DFT results

PBE+D3(BJ) gives ordered W0.5Mo0.5S2 (R3m) (+1% [11-20] uniaxial strain) a V/N of 17.4 Å³ per atom.
CHGNet 0.3.0 (machine-learned potential) gives Mn2NiO3 (P-3m1) (-2.4% uniaxial strain along [0001]) a V/N of 10.7 Å³ per atom.
PBEsol gives ZrHfCaPbO6 (F-43m) a softest optical mode frequency at q = 0 (negative if unstable) of -213.1 1/cm.
BLYP gives GeSc2SeTe3 (Imm2) (-0.75% isotropic strain within the (100) plane) a calculated band-gap energy of 0.21 eV.
PBE predicts that ordered W0.5Mo0.5O3 (Cmm2) has an a of 10.80 angstrom, a lattice parameter b of 10.83 angstrom, a c-axis length of 3.945 angstrom, a ρ_calc of 5.409 g/cm3, a d_min(Mo–first shell) of 1.736 angstrom and a distance from Mo to its farthest first-shell neighbor of 1.796 angstrom.
PET-OMAD-S+D3(BJ) (machine-learned potential) predicts that Sb2As2Se3Te3 (Pm) has an enthalpy of formation of -0.07 eV/atom.
PET-OMAD-S+D3(BJ) (machine-learned potential) predicts that 2H-WSe2 (-0.8% isotropic strain within the (0001) plane) has an energy relative to the unstrained structure of 1.983 meV/atom and a mean in-plane stress (negative in compression) of -2.142 GPa.
PBE gives Sn2In2Ag2Au3 (Imm2) (-0.75% isotropic strain within the (100) plane) a DOS within ~0.2 eV of EF of 0.358 states/eV per atom, an energy relative to the unstrained structure of 0.638 meV/atom and a mean in-plane stress (negative in compression) of -0.594 GPa.
PBEsol gives Bi4Ga4CdPt (C222) (at 4.5 GPa) a calculated band-gap energy of 0.00 eV.
PBEsol predicts that In2GaAs3 (Cmcm) (at 4 GPa) has a distance from In to its farthest first-shell neighbor of 2.755 angstrom and a relative volume variation of -7.449 %.
rev-vdW-DF2 predicts that TaGe2Sb (P3m1) has a V/N of 24.7 Å³ per atom.
GW (G₀W₀@PBE) predicts that CaLiP (P-62m) (-1% isotropic strain within the (0001) plane) has a calculated band-gap energy of 2.49 eV.